Calculated properties

Crystal  Symmetry  System  Functional  Remark  Result
RbBrF  I4/mmm, tetragonal  on the lattice of RbIF  DFT (PBEsol)  -  lowest optical phonon frequency at Γ (imaginary shown as negative) 32.60 1/cm
Sn2O3  R-3, rhombohedral  +2.4% biaxial strain in the (0001) plane, other dimensions held  DFT-LDA  doubtful: it relaxed to a cell whose proportions differ from the given one's by over 8%  lowest optical phonon frequency at Γ (imaginary shown as negative) 107.3 1/cm
Al4As3Sb  Pmm2  +1% biaxial strain in the (001) plane  r2SCAN meta-GGA  -  lowest optical phonon frequency at Γ (imaginary shown as negative) 75.21 1/cm; κl,avg (300 K) 49.95 W/(m·K); Tr(κL)/3 at 300 K with zero isotopic mass variance 50.87 W/(m·K)
chalcostibite CuSbS2  -  -  rVV10  -  lowest optical phonon frequency at Γ (imaginary shown as negative) 31.74 1/cm
CaSc2SnO6  R3, rhombohedral  -  r2SCAN+D3(BJ)  -  lowest optical phonon frequency at Γ (imaginary shown as negative) 175.2 1/cm; average high-frequency dielectric constant 4.036; long-wavelength refractive index n∞ averaged over polarisation directions 2.009; signed birefringence (nε − nω) -0.065
CsK2InCl4  P2/m, monoclinic  on the lattice of RbK2InCl4  DFT (PBEsol)  -  lowest optical phonon frequency at Γ (imaginary shown as negative) 26.49 1/cm
La2PtSe  R-3m, rhombohedral  -  HISS  -  lowest optical phonon frequency at Γ (imaginary shown as negative) 64.83 1/cm
ZnCd2S2Se  Imm2, orthorhombic  -  DFT (PBEsol)  -  lowest optical phonon frequency at Γ (imaginary shown as negative) 47.60 1/cm
MnNiCu2  I-4m2  -  MACE-MPA-0 (machine-learned potential)  -  lowest optical phonon frequency at Γ (imaginary shown as negative) 157.8 1/cm
TiCuZnAl  Pmmm, orthorhombic  on the lattice of TiAuZnAl  HSE06 hybrid DFT  -  lowest optical phonon frequency at Γ (imaginary shown as negative) 104.7 1/cm
Ge3SeTe2  P3m1  +1.2% biaxial strain in the (0001) plane  DFT-LDA  -  lowest optical phonon frequency at Γ (imaginary shown as negative) 59.13 1/cm
BaSb2O6  P4/mmm, tetragonal  -2% biaxial strain in the (001) plane  r2SCAN meta-GGA  -  lowest optical phonon frequency at Γ (imaginary shown as negative) 124.2 1/cm
CaFe2Al3  P4/mmm  +1.12% shear strain between [110] and [001]  MACE-MPA-0 (machine-learned potential)  -  lowest optical phonon frequency at Γ (imaginary shown as negative) 122.9 1/cm
Sr2Au3Sn  R-3m, rhombohedral  -  DFT (PBEsol)  -  lowest optical phonon frequency at Γ (imaginary shown as negative) 42.79 1/cm; ab-plane electron-phonon resistivity at 300 K 23.06 μΩ·cm; phonon contribution to the c-axis resistivity at 300 K 14.57 μΩ·cm; dimensionless electron–phonon coupling λel-ph 0.437; mean free path of electrons at 300 K 7.864 nm
MoNi  Pmma, orthorhombic  on the lattice of MoIr  MACE-MPA-0 (machine-learned potential)  -  lowest optical phonon frequency at Γ (imaginary shown as negative) 28.12 1/cm
CsPbBr3  Cmcm, orthorhombic  +1.2% biaxial strain in the (010) plane  r2SCAN meta-GGA  -  lowest optical phonon frequency at Γ (imaginary shown as negative) 24.05 1/cm; average high-frequency dielectric constant 3.801; long-wavelength refractive index n∞ averaged over polarisation directions 1.950
Na2CsNbO4  I-42m, tetragonal  -1% biaxial strain in the (001) plane  HISS  -  lowest optical phonon frequency at Γ (imaginary shown as negative) 94.03 1/cm
Ta3Nb2CN4  P3m1  -  DFT (PBEsol)  -  lowest optical phonon frequency at Γ (imaginary shown as negative) 85.02 1/cm; ab-plane electron-phonon resistivity at 300 K 15.93 μΩ·cm; dimensionless electron–phonon coupling λel-ph 0.214; mean free path of electrons at 300 K 8.912 nm
Ge3N2  R-3m, rhombohedral  -  r2SCAN meta-GGA  -  lowest optical phonon frequency at Γ (imaginary shown as negative) -156.0 1/cm
Mo2IrSi3  P4/mmm, tetragonal  +1% biaxial strain in the (110) plane  HSE06 hybrid DFT  -  lowest optical phonon frequency at Γ (imaginary shown as negative) 34.45 1/cm
α-Pt2Si  -  -  DFT (PBEsol)  -  lowest optical phonon frequency at Γ (imaginary shown as negative) 137.4 1/cm
Ca2AlGaTa2O10  C2, monoclinic  -  r2SCAN meta-GGA  -  lowest optical phonon frequency at Γ (imaginary shown as negative) 45.97 1/cm; average high-frequency dielectric constant 3.775; long-wavelength refractive index n∞ averaged over polarisation directions 1.943
Pd4Au  Immm, orthorhombic  +1.5% biaxial strain in the (010) plane, other dimensions held  DFT (PBEsol)  -  lowest optical phonon frequency at Γ (imaginary shown as negative) 65.01 1/cm
Ga3AlN3Sb  Amm2  -  DFT (PBEsol)  -  lowest optical phonon frequency at Γ (imaginary shown as negative) 54.10 1/cm
ZnGeO3  Amm2  +1.6% uniaxial strain along [010]  DFT (PBEsol)  -  lowest optical phonon frequency at Γ (imaginary shown as negative) 66.41 1/cm; average high-frequency dielectric constant 3.449; long-wavelength refractive index n∞ averaged over polarisation directions 1.857
SrPdCu2  R-3m, rhombohedral  -  DFT (PBEsol)  -  lowest optical phonon frequency at Γ (imaginary shown as negative) 65.81 1/cm; ab-plane electron-phonon resistivity at 300 K 6.812 μΩ·cm; phonon contribution to the c-axis resistivity at 300 K 25.99 μΩ·cm; dimensionless electron–phonon coupling λel-ph 0.252; mean free path of electrons at 300 K 14.03 nm
LaSi2TaO8  I-4m2, tetragonal  -  r2SCAN meta-GGA  -  lowest optical phonon frequency at Γ (imaginary shown as negative) 95.70 1/cm
SrNiCuSi  R3m, rhombohedral  -  PET-OMat-S (machine-learned potential)  -  lowest optical phonon frequency at Γ (imaginary shown as negative) 78.05 1/cm
BaTiMnSb2O  Pmmm, orthorhombic  -  DFT (PBEsol)  -  lowest optical phonon frequency at Γ (imaginary shown as negative) 73.22 1/cm
Al4NP2Bi  P-4m2, tetragonal  on the lattice of Al4NP2Sb  DFT-LDA  -  lowest optical phonon frequency at Γ (imaginary shown as negative) 40.82 1/cm
In5N2P2As  R3m, rhombohedral  -  r2SCAN meta-GGA  -  lowest optical phonon frequency at Γ (imaginary shown as negative) 34.51 1/cm
Ti4RhPd  P4/mmm, tetragonal  -2% biaxial strain in the (001) plane  DFT (PBEsol)  -  lowest optical phonon frequency at Γ (imaginary shown as negative) 102.5 1/cm